* FeTaTe4 (P-6m2): rev-vdW-DF2 electronic density of states near the Fermi level (within about 0.2 eV) 0.798 states/eV per atom, spin polarization near EF -18.30 %, highest spin moment of any atom 1.783 μB
* SnGe (P63mc), +0.8% uniaxial strain along [11-20]: PET-OMat-S (machine-learned potential) cell volume per atom 30.2 Å3/atom
* MgZnSSe (R3m): LDA (remark: doubtful: it includes the strain energy of another functional's geometry) formation energy per atom -1.05 eV per atom
* TiVSi₄ (F222): PBEsol formation energy per atom -0.62 eV per atom
* monoclinic cupric fluoride (P2₁/c): PBE (remark: not the ground state) magnetic moment 0.33 μB/atom
* post-perovskite sodium magnesium trifluoride: PBEsol energy difference ΔE with respect to the Pnma phase 29.75 meV per atom
* CaTiO3 (Pm-3m), on the lattice of PbTiO3: PBEsol0 computed minimum direct energy gap 4.358 eV [measured: unstrained CaTiO3 (orthorhombic perovskite, Pnma): smallest direct gap 3.5 eV (Gamma-Gamma, approximate)]
* orthorhombic tungsten telluride: r2SCAN+D3(BJ) longest W–neighbour distance in the first coordination sphere 2.844 Å
* BaAl₂ (Fd3̄m): vdW-DF-cx cell volume per atom 24.9 Å3/atom
* In2SbCl (R-3m): r2SCAN+rVV10 computed electronic band gap 0.00 eV
* W₂O₃S₃ (Cmmm): PET-OMAD-S (machine-learned potential) cell volume per atom 18.7 Å3/atom
* Hf2TiS6 (P-3m1): HSE06 computed minimum direct energy gap 1.347 eV
* Pb5STe4 (I4/mmm), -1.5% uniaxial strain along [100]: PET-OMAD-S (machine-learned potential) E_strain 0.748 meV per atom, longitudinal stress in uniaxial tension (+) or compression (−) -0.491 GPa
* Al₄Se₃S (P3m1): rev-vdW-DF2 hole effective mass (harmonic mean over directions) 0.456 m_e
* In3Al3N5P (P3m1): PBEsol cell volume per atom 14.0 Å3/atom
* YTe (yttrium monotelluride) (Fm3̄m), lattice parameters set to LaTe values: LDA electronic density of states near the Fermi level (within about 0.2 eV) 0.660 states/eV per atom, ⟨vF⟩ 7.099 10⁵ m/s